DFT results

## single Co impurity atom in fluorosilicate glass (FSG) (SiOF) with 7% F, total charge +1, E_F halfway between the band edges, sample mean over cells with the metal at each cell's lowest-energy site
HSE06 on r2SCAN geometries results
remark: not checked against measurements; the glass is a bond-switching model
incorporation energy relative to an isolated Co atom: -1.78 eV

## bare Cu(111) versus methylated amorphous SiO2 (a model of SiOCH), with 2.8 Si-CH3 and 1.4 OH per nm², initial uptake of (cyclopentadienyl)tris(dimethylamido)hafnium with no inhibitor, precursor at 10 Pa
transition-state theory on rev-vdW-DF2//r2SCAN+rVV10 (no better than guessing on published processes) results
remark: this method missed its lab check on sticking probabilities; first steps on ideal surfaces, not a film's selectivity; one patch of a glass that a learned potential made; the slab may have a lower form; this approach missed its lab check on selectivity; uptake on Cu(111) may be too high
orders of magnitude by which uptake on Cu(111) is faster than on SiOCH at 150 °C: -1.6
orders of magnitude by which uptake on Cu(111) is faster than on SiOCH at 250 °C: -2.3
orders of magnitude by which uptake on Cu(111) is faster than on SiOCH at 350 °C: -2.1

## bcc W(100) with 3.7 Cl atoms per nm², deposited at random and annealed, mean of 2 samples, 161 Å² surface cell
PBEsol + Boltzmann transport results
remark: the same calculation in r2SCAN missed its lab check; the bare face reconstructs in this cell
diffusivity of surface scattering, 1 - p (0 if perfectly specular): 0.680
(ρ − ρ_bulk)·d per surface of a thick film: 11.78 μΩ cm nm

## wurtzite Al0.75Sc0.25N with 4.17% Mg and 4.17% Zr on the cation sublattice, fully relaxed, single Al32Sc12Zr2Mg2N48 SQS
PBEsol results
static relative permittivity ε_r normal to c at constant strain: 9.97
static dielectric tensor component ε_33 at fixed strain: 13.83

## dissociation of adsorbed BHF into adsorbed BF and H on Rh(211)
optB88-vdW//rev-vdW-DF2 results
remark: not checked against measurements
surface reaction energy ΔE, each adsorbate in its own cell: -1.34 eV

## In3Ni2 [P-3m1], r²SCAN geometry
LAK results
ballistic conductance per unit area across the (0001) plane: 0.405 ×10¹⁵ S/m²
ballistic conductance per unit area across the (10-10) plane: 0.527 ×10¹⁵ S/m²
ballistic conductance per unit area across the (11-20) plane: 0.517 ×10¹⁵ S/m²
ballistic conductance per unit area across the (10-11) plane: 0.498 ×10¹⁵ S/m²

## Pt5Ca [P6/mmm], orientation-averaged, single crystal, diffuse surface scattering (p = 0)
r2SCAN + a Boltzmann size-effect model results
remark: not checked against measurements; its bulk resistivity comes from a calculation that missed its lab check
thin-film resistivity at 295 K and 5 nm thickness: 30.9 μΩ-cm
thin-film resistivity at 295 K and 10 nm thickness: 24.5 μΩ-cm
thin-film resistivity at 295 K and 20 nm thickness: 21.2 μΩ-cm
thin-film resistivity at 295 K and 50 nm thickness: 19.3 μΩ-cm

## the gas-phase dissociative electron attachment e⁻ + Se(NH2)(NEtMe) → Se(NEtMe) + NH2⁻
r2SCAN-D4//ωB97X-D3(BJ) results
remark: not checked against measurements
reaction threshold energy from thermochemistry at 0 K: 1.46 eV

## the aqueous conversion of [In(H3SiO4)(OH)(H2O)4]⁺ (octahedral, singlet, ligand bound by 1 O, protonated at O ×3) to [In(H3SiO4)(OH)(H2O)5]⁺ (pentagonal bipyramidal, singlet, ligand bound by 1 O, protonated at O ×3), balanced by liquid water; ligand, in any protonation state: silicate
r2SCAN-D4/SMD//B3LYP-D4 with no outer waters results
remark: not checked against measurements
standard Gibbs free energy change at 25 °C: 13.9 kJ/mol

## MoF3 surface species on an MoSi2(112) slab (tetragonal, Si-terminated)
detailed balance with unit sticking on r2SCAN+rVV10//rev-vdW-DF2 results
remark: the same calculation in rev-vdW-DF2 missed its lab check on binding energies
log10(k_d/s⁻¹) for desorption at 200 °C: -17.8
log10(k_d/s⁻¹) for desorption at 300 °C: -11.5
log10(k_d/s⁻¹) for desorption at 400 °C: -7.1

## bare Ir(111) slab, Ga atom (in CH3Ga; bonded to C, and to 3 Ir of the surface) of reacted GaMe3 (split into CH3Ga (on Ir) and 2 × CH3 (on Ir)), surface coverage 0.98 nm⁻²
r2SCAN+rVV10 results
remark: other products may be lower
interatomic distance between bonded Ga and C atoms: 1.94 Å
shortest Ga(adsorbate)–Ir(surface) bond length: 2.49 Å
largest Ga(adsorbate)–Ir(surface) bond distance: 2.53 Å
height h above the top non-H atom of the adsorbate-free slab: 2.0 Å

## H-capped Si(111) (one H per first-layer Si) functionalized with 0.9 F per nm² by displacement of H, recoil ejection of F from the surface, 6.639 eV primary knock-on atom F in the topmost position, 1 F–Si bond to the slab, directed along the normal toward vacuum, 1.15 nm² cell, 0 K, one simulation
r2SCAN molecular dynamics results
largest force drawing F back toward the surface: 3.93 eV/Å
F height change z − z_0 at the peak restoring force: 0.45 Å
trajectory angle to the surface normal upon detachment of the fluorine: 1 deg
in-plane kinetic energy of F on leaving the surface: 0.00 eV
slab KE as F clears the surface: 0.21 eV
max. displacement in the slab as the F gets clear: 0.44 Å

## gas-phase dissociative ionization e⁻ + Ta(NEt)Cl3 → TaCl3⁺ + NEt + 2 e⁻
B2GP-PLYP-D3(BJ)//ωB97X-D3(BJ) results
remark: not checked against measurements
reaction threshold energy from thermochemistry at 0 K: 14.00 eV

## isolated neutral Cr–Hg atom pair, classical trajectories on the repulsive branch of the lowest potential curve found, at the stated c.m. energy
scalar-relativistic LDA results
remark: not checked against measurements
MTCS at 100 eV: 4.60 Å²
MTCS at 300 eV: 2.85 Å²
MTCS at 1000 eV: 1.60 Å²
MTCS at 3000 eV: 0.876 Å²

## clean m-HfO2(-111), reaction Hf* + CH3SH(g) → Hf(SCH3)* + H* (on O) at a top Hf atom (originally bonded to 6 O), 1.31 nm² surface cell
rev-vdW-DF2//r2SCAN+rVV10 results
remark: not checked against measurements
reaction energy of the ligand's uptake: -1.63 eV

## dissociative electron ionisation of an isolated COF2 molecule into FCO⁺, atomic fluorine and 2 outgoing electrons
ωB97M-V//ωB97X-D3(BJ) results
remark: not checked against measurements
reaction threshold energy from thermochemistry at 0 K: 14.56 eV

## aqueous Ge-Si scission with F⁻ as the etching species (GeHF2-SiH3 cluster for SiGe), 3 additional explicit water molecules, 1 M etchant, associative mechanism
ωB97M-V/SMD//B3LYP-D4 results
remark: this method missed its lab check; the change with temperature is unreliable; B3LYP-D4 and ωB97M-V disagree, so the saddle may be misplaced; ωB97M-V's barriers for Ge and SiGe are far above those from measured etch rates
largest free energy barrier at 80 °C measured from the reactants or any preceding minimum: 156.5 kJ/mol
log10 of the pseudo-first-order Eyring rate constant per bond in s⁻¹ at 80 °C and 1 mol/L etchant: -10.3

## wurtzite GaN [P63mc], Ge on N's site, net spin 2 μB at charge +3 and 3 μB at charge +2
DD-r2SCAN results
remark: one charge is never the lowest (negative U); the same atoms are lower as another defect; the spin is unsure; such values missed their lab check
energy released on relaxing charge state +3 from the equilibrium geometry of charge state +2 to its own: 0.74 eV
energy released on relaxing charge state +2 from the equilibrium geometry of charge state +3 to its own: 2.53 eV

## amorphous In2O3, O atom (bonded to 4 In; 3.30 Å from the defect) at interstitial H (charge -1; as H on metal; nearest metals In at 1.9 Å, In at 1.9 Å, In at 2.6 Å, In at 2.6 Å and In at 3.8 Å)
LAK on r2SCAN geometries results
remark: such values missed their lab check; a learned potential made the glass; usually not the lowest form at this charge
nuclear quadrupole coupling constant C_Q of ¹⁷O: 1.05 MHz

## the reaction CH2N* → CH2* + N* on Al/Sc-terminated Al3Sc(111)
optB88-vdW//rev-vdW-DF2 results
remark: the same calculation in rev-vdW-DF2 missed its lab check
E_a from the adsorbed reactant: 1.06 eV

## Ge-doped polar orthorhombic Hf0.5Zr0.5O2 (Pca2₁) with Ge on 6.25% of cation sites, coherent with the (111) plane of the polar phase at +2% biaxial strain, in its own most stable orientation, one SQS supercell (Hf15Zr15Ge2O64)
r2SCAN results
remark: not checked against measurements
energy referenced to the polar Pca21 film: 0.0 meV per formula unit

## an extra La atom in amorphous SiO2, charge 0, mean over cells' lowest sites
HSE06 on r2SCAN geometries results
remark: not checked against measurements; a learned potential made the glass
incorporation energy relative to an isolated La atom: -3.59 eV

## bare TiN(100), MoOCl4 adsorbed on a full inhibitor layer of acetic acid (bound by AcOH → C2H3O2* + ½ H2; 5.6 per nm²), 1.78 nm² cell
optB88-vdW//r2SCAN+rVV10 results
remark: not checked against measurements; the adsorbed precursor is ionized, so this holds only at about one per cell
E_ads of the molecule (negative = bound): -1.98 eV

## InGaZnO4 in the R3m structure with 11.1% Tl occupancy of the Ga positions (dopant density 1.4×10²¹ cm⁻³), crystal with separate Ga and Zn layers, neutral dopants in a periodic supercell, undoped r2SCAN lattice parameters, without SOC
LAK on r2SCAN geometries results
remark: not checked against measurements
host-band free-carrier count per dopant: 0.00